Simulation summary

With r2SCAN meta-GGA, we obtain for trigonal RhPd intermetallic (P3m1) a colour CIELAB (L*) of 90, a colour CIELAB (a*) of 1, a colour CIELAB (b*) of 1 and a colour CIELAB (C*) of 1.
With r2SCAN meta-GGA, we obtain for Ca2ScRh7As3 (I-4m2) an interband ε2 (0.5 eV) of 83, an interband ε2 (0.75 eV) of 50, an interband ε2 (1 eV) of 35, an interband ε2 (1.25 eV) of 31, an interband ε2 (1.5 eV) of 29 and an interband ε2 (2 eV) of 17.
With r²SCAN+U, we obtain for SnTaV2O8 (Cmmm) a reflectance (450 nm) of 21 %, a reflectance (550 nm) of 20 %, a reflectance (633 nm) of 19 % and a reflectance (650 nm) of 18 %.
With r2SCAN meta-GGA, we obtain for tetragonal BaSc4Al5 intermetallic (P4/mmm) a states at the Fermi level of 0.54 per eV per atom.
Calculations on Ba3PtP (P21/c) with r²SCAN+rVV10 yield a volume of 34.3 Å³/atom.
With r2SCAN meta-GGA, we obtain for rhombohedral La4RhAg2In intermetallic (R-3m) (remark: metallic, and in good metals electrons carry most of the heat) a bulk over shear modulus of 7.85, a longitudinal sound speed of 3.05 km/s, a transverse sound speed of 1.01 km/s, a mean sound speed of 1.15 km/s, a Debye temperature of 114 K and a minimum lattice thermal conductivity of 0.31 W/(m K).
With r2SCAN meta-GGA, we obtain for orthorhombic ScSn5 intermetallic (Cmmm) a nearest neighbours (Sc–Sn) of 3.12 Å and a nearest neighbours (Sn–Sn) of 3.13 Å.
Calculations on monoclinic Ca2Ag2Au3 intermetallic (C2/m) with r2SCAN meta-GGA yield a mean Bader charge (Ca) of 1.44 e, a mean Bader charge (Ag) of -0.29 e and a mean Bader charge (Au) of -0.77 e.
Calculations on monoclinic yttrium platinum germanide (Y3Pt4Ge6) (P2_1/m) with r2SCAN meta-GGA yield a nearest neighbours (Pt–Ge) of 2.40 Å and a nearest neighbours (Y–Ge) of 3.02 Å.
With r2SCAN meta-GGA, we obtain for LaGa2Ge2 (I4/mmm) an interband ε2 (0.5 eV) of 49, an interband ε2 (0.75 eV) of 21, an interband ε2 (1 eV) of 26, an interband ε2 (1.25 eV) of 34, an interband ε2 (1.5 eV) of 41 and an interband ε2 (2 eV) of 28.
Calculations on tetragonal magnesium aluminum silicide (MgAlSi) (P4/nmm) with r2SCAN meta-GGA yield a reflectance (450 nm) of 62 %, a reflectance (550 nm) of 38 %, a reflectance (633 nm) of 45 % and a reflectance (650 nm) of 54 %.
Calculations on SrGeTeO6 (P-31c) with r2SCAN meta-GGA yield a r2SCAN gap without the coupling of 4.01 eV.